Simulation summary

crystal & space group & case & method & remark & result \\
\hline
monoclinic AgCu$_5$Ni$_2$ & C2/m & - & r²SCAN & - & magnetic moment per atom 0.1 μB per atom \\
trigonal In$_3$O$_{14}$Si$_2$TaZn$_3$ & P321 & - & MACE-MPA-0 (machine-learned potential) & - & lowest optical phonon frequency at Γ (imaginary shown as negative) -85.37 cm-1 \\
Ca2LaPt2PdGa3 & Amm2 & - & HSE & - & calculated bandgap energy 0.0 eV \\
Al3InS4F4 & P3m1 & - & HSE06+D3 & - & average electron effective mass 0.34 m0 \\
cubic Br$_6$K$_2$Ta & Fm-3m & - & GGA-PBEsol & - & atomic volume 31 Å3/atom \\
tetragonal Al$_2$CoMn & P4/mmm & - & GGA-PBEsol & - & DOS within ~0.2 eV of E$_F$ 0.663 states/eV per atom; average electron speed at the Fermi level 3.019 10⁵ m/s; near-E$_F$ spin polarization -64.60 %; highest spin magnetic moment among all atomic sites 1.590 μ_B; magnetocrystalline anisotropy K per atom (K > 0 for an easy axis) -0.062 meV/atom; uniaxial magnetocrystalline anisotropy constant K$_u$ (positive for easy axis) -0.838 MJ/m³ \\
orthorhombic AsB$_8$P$_6$Sb & Amm2 & - & GFN1-xTB (tight binding) & - & atomic volume 13 Å3/atom \\
hexagonal Al$_2$Ti & P6$_4$22 & - & PBEsol+DMFT & - & largest long-lived d-shell local moment in the paramagnetic state 0.380 μ_B; largest equal-time local magnetic moment of any d shell 1.713 μ_B; ratio of the quasiparticle effective mass to the band mass 1.233 \\
rhombohedral BaC$_2$CoO$_6$ & R-3m & spins antiparallel between neighbouring (10-11) planes & r²SCAN & - & D$_{calc}$ 4.299 g/cm^3; nearest-neighbor distance averaged over all atoms 1.525 angstrom \\
monoclinic C$_5$Ge$_7$Si$_4$ & Pm & - & GGA-PBEsol & - & enthalpy of formation 0.5 eV per atom \\
tetragonal Ag$_6$CaGe$_2$ & P4/mmm & ε$_{biax}$ = -2% in the (001) plane & GGA-PBEsol & doubtful & ΔE vs. the undeformed cell 4.169 meV/atom \\
K2TiWN4 & I-4 & - & r²SCAN & - & atomic volume 17 Å3/atom \\
trigonal BeMnSeTe & P3m1 & - & HSE & - & calculated bandgap energy 1.1 eV \\
orthorhombic ordered Mg$_{0.5}$Cd$_{0.5}$Se & Amm2 & ε$_{biax}$ = +1% in the (100) plane & DD-r2SCANH & - & threshold energy for strong absorption (10 per micrometer) 3.985 eV; reflectance R at λ = 589 nm 14.65 %; n at 589 nm 2.240; extinction coefficient at 589 nm 0.000; n at 193 nm 2.644; extinction coefficient at 193 nm 1.165 \\
triclinic C$_{12}$H$_{11}$Cl$_3$CoN$_6$ & P-1 & - & HSE06+D3(BJ) & - & calculated bandgap energy 3.7 eV \\
PbSiGe2 & Pmm2 & +1.5% biaxial strain in the (001) plane & r²SCAN & - & DOS within ~0.2 eV of E$_F$ 0.071 states/eV per atom; ΔE vs. the undeformed cell 3.575 meV/atom; average of the two in-plane principal stresses (tension taken as positive) 1.447 GPa \\